Computed values

r2SCAN run on Sc4CNS2 (P2/m) finished: wavelength (dip in reflectance) = 390 nm, reflectance (dip in reflectance) = 27 %
r2SCAN+rVV10 run on RbK2BAs2 (C2/c) finished: mean Bader charge (Rb) = 0.76 e, mean Bader charge (K) = 0.78 e, mean Bader charge (B) = -0.31 e, mean Bader charge (As) = -1.01 e
r2SCAN run on Eu3AuO6 (P-1) finished: shear modulus = 55.4 GPa, Young's modulus = 145 GPa, Poisson ratio = 0.31, density = 8.72 g/cm³, hydrostatic bulk modulus = 123 GPa, universal anisotropy index = 0.93
HSE06 run on Ca2O(SO4) (C2/m) finished: calculated least direct gap = 5.03 eV, calculated band gap with spin-orbit coupling = 4.98 eV
r2SCAN run on ThAl2 (P6/mmm) finished: states at Fermi level with spin-orbit coupling = 0.13 per eV per atom
r2SCAN+rVV10 run on HfSe2Cl12 (Fdd2) finished: electron mass (along b) = 4.3 m_e, electron mass (along a) = 4.7 m_e, electron mass (along c) = 26 m_e
r2SCAN run on SrRh (Pnma) finished: states at the Fermi level per eV per atom of its element (Sr 4d) = 0.17, states at the Fermi level per eV per atom of its element (Rh 4d) = 0.59
r2SCAN+rVV10 run on C15H14N2O2S (P-1) finished: electrons per atom (filled shells, N 2p) = 3.5, band centre from the valence band top (filled shells, N 2p) = -6.38 eV, electrons per atom (filled shells, S 3p) = 4.4, band centre from the valence band top (filled shells, S 3p) = -1.64 eV
r2SCAN run on Bi4MgO8 (P-1) finished: electron density of states mass = 1.6 m_e, effective density of conduction states at 300 K = 5.2e+19 per cm³, distance to the next conduction band = 1.71 eV, hole mass = 1.8 m_e, hole density of states mass = 2.7 m_e, effective density of valence states at 300 K = 1.1e+20 per cm³
r2SCAN run on BaMg4Zn2 (Cmmm) finished: formation energy = -0.1 eV per atom
r2SCAN run on Ni2AgZn3 (P4/mmm) finished: states at the Fermi level = 0.34 per eV per atom
r2SCAN run on Zn2Ga8Sn (Cmmm) finished: calculated band gap with spin-orbit coupling = 0.00 eV